When cubic aluminum phosphide (+1.5% [110]/[001] shear strain) is calculated with DFT-r2SCAN (remark: without LO-TO splitting), the top zone-centre optical mode is 442 1/cm. Experimentally, unstrained AlP (zincblende, F-43m) has a zone-centre TO phonon of 54.5 meV.
We ran MACE-MPA-0 (machine-learned potential) on cubic cesium hexachloropalladate(IV) [Fm-3m, #225] and found that its volume is 33.7 Å³/atom.
We ran DFT-r2SCAN on orthorhombic MgZnSnO4 [Imma, #74] and found that its static relative permittivity is 9.4.
When tetragonal Ti2TaSb [P4/mmm, #123] is calculated with DFT (LDA), the volume is 17.1 Å³/atom.
We ran PET-OMAD-S+D3(BJ) (machine-learned potential) on BiSbSe2Te [Cm] and found that its ΔH_f is -0.28 eV per atom.
We ran DFT-PBEsol on orthorhombic Nb3B4 [Immm, #71] (remark: without LO-TO splitting) and found that its top zone-centre optical mode is 759 1/cm.
We ran PET-OMAD-S (machine-learned potential) on TiSi2-type RuAl2 and found that its volume is 13.7 Å³/atom.
When BaCuAl2 [R-3m] (on the lattice of BaPtAl2) is calculated with DFT-r2SCAN (remark: doubtful), the ħω_p,ab is 5.012 eV and the Drude plasma frequency for light polarized along c is 3.504 eV.
We ran rVV10 on α-As2Te3 [C2/m] (-4.5% uniaxial strain along [001]) and found that its min. optical phonon freq. at Γ (imag. as negative) is 43.60 1/cm.
We ran DFT-r2SCAN on AlB2N3 [Imm2] and found that its transverse acoustic velocity v_T in polycrystalline form is 8.139 km s⁻¹ and its θ_D^el is 1382 K.
We ran vdW-DF-cx on trigonal NbSnSSe3 [P3m1, #156] and found that its computed band gap is 0.00 eV.
When cubic Cs2AgTlCl6 is calculated with DFT-HSE06, the computed band gap is 0.76 eV. Experiment gives it a band gap of 1.96 eV (double perovskite, direct, parity-forbidden transition).
We ran DFT-PBEsol on tetragonal rubidium niobate [P4mm, #99] (cell parameters taken from KNbO3) (remark: without LO-TO splitting) and found that its top zone-centre optical mode is 575 1/cm.
When tetragonal AgNi2AlO4 [I-42m, #121] is calculated with DFT-PBEsol, the computed band gap is 0.00 eV.
When rhombohedral MgZrN2 [R-3m, #166] (under biaxial strain of -3% in the (0001) plane) is calculated with DFT-r2SCAN, the strain energy per atom is 36.58 meV/atom and the mean in-plane stress σ_∥ (positive = tensile) is -17.66 GPa.
We ran ωB97X on MgY2GeO6 [R-3] and found that its computed band gap is 11.94 eV.
When monoclinic SnSiO4 [P2/c, #13] is calculated with rigid-ion Morse (force field), the B_0 is 123 GPa.
When monoclinic YLu2F3Br6 [C2/m, #12] (+0.5% [001] uniaxial strain) is calculated with HSE06+D3(BJ), the min. optical phonon freq. at Γ (imag. as negative) is 40.45 1/cm.
We ran PET-OMat-S (machine-learned potential) on orthorhombic MoW2RuCN [Imm2, #44] and found that its Γ-point frequency of the computational cell's topmost phonon branch is 714.8 1/cm and its E_mix (ref. Mo3RuCN and W3RuCN, both Imm2) is 6.047 meV/atom.
When tetragonal Mg3PdZn2 [P4/mmm, #123] is calculated with r²SCAN+D3(BJ)+SOC, the volume is 16.3 Å³/atom.
When MgZnSSe [R3m] (at 1.5 GPa) is calculated with DFT-r2SCAN, the volume change is -2.298 %.
We ran DFT-PBEsol on rhombohedral germanium carbide [R3m, #160] and found that its volume is 11.9 Å³/atom.
We ran r²SCAN+SOC on tetragonal Pd3AuZn4 [P4/mmm, #123] and found that its volume is 14.3 Å³/atom.
We ran MACE-MPA-0 (machine-learned potential) on tetragonal SrMoF6 [I4/m, #87] (remark: doubtful) and found that its volume is 22.1 Å³/atom.
When trigonal CaInSnH [P3m1, #156] is calculated with DFT (LDA), the Hill shear modulus is 27.38 GPa, the Hill-averaged Young's modulus is 68.61 GPa, the elastic constant C11 is 102.5 GPa, the elastic constant C12 is 41.45 GPa, the elastic constant C13 is 23.10 GPa and the elastic constant C33 is 58.95 GPa.
When Ti3InB [Pm-3m] is calculated with DFT-r2SCAN, the volume is 16.1 Å³/atom.
When trigonal RbLi2ScSb2 [P-3m1, #164] is calculated with HSE03, the computed minimum direct band gap is 0.983 eV.
When orthorhombic Ga2B4N3P3 [C222, #21] is calculated with DFT (LDA), the ΔH_f is -0.38 eV per atom.
We ran r²SCAN+rVV10 on 3R-WS2 [R3m] (+1% uniaxial strain along [11-20]) and found that its strain energy per atom is 1.284 meV/atom and its uniaxial stress (+ tensile, − compressive) is 2.312 GPa.
When orthorhombic GaAl2P3 [Imm2, #44] is calculated with DFT-PBEsol, the maximum distance from Al to its first-shell neighbors is 2.367 Å.
When emplectite CuBiS2 (uniaxial ε_[001] = -2.4%, ε_⊥ = 0) is calculated with SOGGA, the computed minimum direct band gap is 0.607 eV. When unstrained CuBiS2 (Pnma) is measured, the band gap is 1.65 eV (approximate value).
When rhombohedral LaRhNiZn [R3m, #160] is calculated with PET-OMat-S (machine-learned potential), the elastic constant C44 is 16.77 GPa, the Voigt-Reuss-Hill Poisson ratio ν_VRH is 0.304, the longitudinal wave speed c_L in a polycrystal is 3.599 km s⁻¹, the transverse acoustic velocity v_T in polycrystalline form is 1.909 km s⁻¹ and the θ_D^el is 236.2 K.